r²SCAN run on BaTaH7 (No. 4) finished: ΔE_f = -0.39 eV per atom
r²SCAN+rVV10 run on Cs2HoLuS4 (No. 164) finished: ΔE_f = -2.15 eV per atom